Calculated properties

formula & space group & method & result \\
\hline
Fe$_{2}$RhSe$_{4}$ & #12 & r2SCAN+rVV10 & nearest-neighbour Fe–Se distance 2.43 angstrom; nearest-neighbour Rh–Se distance 2.53 angstrom \\
Ca$_{4}$Ti$_{4}$O$_{11}$ & #1 & r2SCAN meta-GGA & nearest-neighbour Ti–O distance 1.88 angstrom; nearest-neighbour Ca–O distance 2.32 angstrom \\
Nb$_{2}$O$_{5}$ & #5 & r2SCAN meta-GGA & nearest-neighbour Nb–O distance 1.87 angstrom \\
C$_{4}$H$_{6}$CdN$_{8}$S$_{2}$ & #14 & r2SCAN+rVV10 & nearest-neighbour C–H distance 1.09 angstrom; N–N nearest-neighbor distance 1.29 angstrom; nearest-neighbour C–N distance 1.34 angstrom; nearest-neighbour C–S distance 1.72 angstrom; nearest-neighbour Cd–N distance 2.45 angstrom \\
ZrHSCl & R3m & r2SCAN+rVV10 & nearest-neighbour Zr–H distance 2.02 angstrom; nearest-neighbour Zr–S distance 2.57 angstrom; nearest-neighbour H–Cl distance 2.63 angstrom \\
HgZnTe$_{2}$ & #122 & r2SCAN+rVV10 & nearest-neighbour Zn–Te distance 2.63 angstrom; nearest-neighbour Hg–Te distance 2.82 angstrom \\
alpha-BiTaO$_{4}$ & - & r2SCAN meta-GGA & nearest-neighbour Ta–O distance 1.89 angstrom; nearest-neighbour Bi–O distance 2.14 angstrom \\
alpha-Bi$_{2}$O$_{3}$ & #14 & r2SCAN meta-GGA & nearest-neighbour Bi–O distance 2.12 angstrom \\
Sn$_{3}$Te$_{4}$ & #166 & r2SCAN+rVV10 & nearest-neighbour Sn–Te distance 2.96 angstrom \\
LaP5O14 & P21/c & r2SCAN meta-GGA & nearest-neighbour P–O distance 1.46 angstrom; nearest-neighbour La–O distance 2.46 angstrom \\
Ag$_{2}$V$_{3}$TeS$_{6}$ & #6 & r2SCAN meta-GGA & nearest-neighbour V–S distance 2.33 angstrom; nearest-neighbour Ag–S distance 2.55 angstrom; nearest-neighbour Te–S distance 2.64 angstrom \\
BaAl & R-3m & r2SCAN+rVV10 & Al–Al nearest-neighbor distance 2.64 angstrom; nearest-neighbour Ba–Al distance 3.59 angstrom \\
YbTl & Pm-3m & r2SCAN meta-GGA & nearest-neighbour Yb–Tl distance 3.29 angstrom \\
Ba$_{3}$Pt$_{2}$ & #166 & r2SCAN+rVV10 & nearest-neighbour Ba–Pt distance 3.06 angstrom \\
UAg$_2$LiCl$_8$ & #10 & r2SCAN+rVV10 & nearest-neighbour Li–Cl distance 2.36 angstrom; nearest-neighbour U–Cl distance 2.53 angstrom; nearest-neighbour Ag–Cl distance 2.57 angstrom \\
TaVO$_{5}$ & #85 & r2SCAN meta-GGA & nearest-neighbour V–O distance 1.71 angstrom; nearest-neighbour Ta–O distance 1.82 angstrom \\
BaCuF4 & Cmc21 & r2SCAN meta-GGA & nearest-neighbour Cu–F distance 1.88 angstrom; nearest-neighbour Ba–F distance 2.66 angstrom \\
UCr$_{6}$P$_{4}$ & #187 & r2SCAN meta-GGA & nearest-neighbour Cr–P distance 2.38 angstrom; nearest-neighbour U–P distance 2.88 angstrom \\
LaNi$_{2}$Si$_{2}$ & #139 & r2SCAN meta-GGA & nearest-neighbour Ni–Si distance 2.33 angstrom; nearest-neighbour La–Ni distance 3.17 angstrom \\
Hf6C5N & C2/m & r2SCAN meta-GGA & nearest-neighbour Hf–C distance 2.30 angstrom; nearest-neighbour Hf–N distance 2.32 angstrom \\
Ca$_{2}$LaIr & #38 & r2SCAN+rVV10 & nearest-neighbour La–Ir distance 2.90 angstrom; nearest-neighbour Ca–Ir distance 2.93 angstrom \\
SrN$_{2}$ & #139 & r2SCAN meta-GGA & N–N nearest-neighbor distance 1.26 angstrom; nearest-neighbour Sr–N distance 2.52 angstrom \\
Sr4MgFe3O12 & Im-3m & r2SCAN meta-GGA & nearest-neighbour Fe–O distance 1.79 angstrom; nearest-neighbour Mg–O distance 2.04 angstrom; nearest-neighbour Sr–O distance 2.71 angstrom \\
GeAs4Te7 & P-3m1 & r2SCAN+rVV10 & nearest-neighbour As–Te distance 2.83 angstrom; nearest-neighbour Ge–Te distance 2.93 angstrom \\
CaRhO3 & Cmcm & r2SCAN meta-GGA & nearest-neighbour Rh–O distance 1.97 angstrom; nearest-neighbour Ca–O distance 2.30 angstrom \\
Sn$_{4}$O(PO$_{4}$)$_{2}$ & #14 & r2SCAN meta-GGA & nearest-neighbour P–O distance 1.52 angstrom; nearest-neighbour Sn–O distance 2.08 angstrom \\
BaTi$_{2}$O$_{5}$ & #62 & r2SCAN meta-GGA & nearest-neighbour Ti–O distance 1.74 angstrom; nearest-neighbour Ba–O distance 2.73 angstrom \\
Sr$_{3}$Ta$_{2}$O$_{8}$ & #15 & r2SCAN meta-GGA & nearest-neighbour Ta–O distance 1.88 angstrom; nearest-neighbour Sr–O distance 2.38 angstrom \\
wurtzite BeO & - & r2SCAN meta-GGA & nearest-neighbour Be–O distance 1.64 angstrom \\
Ca2RhSi & R3m & r2SCAN+rVV10 & nearest-neighbour Rh–Si distance 2.36 angstrom; nearest-neighbour Ca–Rh distance 3.07 angstrom; nearest-neighbour Ca–Si distance 3.07 angstrom \\
forsterite (Mg$_{2}$SiO$_{4}$) & - & r2SCAN meta-GGA & nearest-neighbour Si–O distance 1.62 angstrom; nearest-neighbour Mg–O distance 2.05 angstrom \\
Ta$_{4}$N$_{5}$ & #87 & r2SCAN meta-GGA & nearest-neighbour Ta–N distance 2.07 angstrom \\